tetragonal SrPdO₂ (#123) by r2SCAN meta-GGA -> volume 14.2 Å³/atom
monoclinic Pb₂Se₂VO₈Cl (#4), +1.5% shear strain between [010] and [100] by r2SCAN meta-GGA -> mean distance to the nearest neighbour 1.905 Å, shortest distance from O to its first shell of neighbours 1.636 Å, longest distance from O to its first shell of neighbours 1.976 Å
tetragonal Al₃In (#139), -1% biaxial strain in the (001) plane by DFT-LDA -> density of states within about 0.2 eV of the Fermi level 0.431 states/eV per atom, mean Fermi velocity 14.45 10⁵ m/s
monoclinic CoCdSb₂S₂ (#6) by SevenNet-l3i5 (machine-learned potential) -> energy of formation -0.27 eV/atom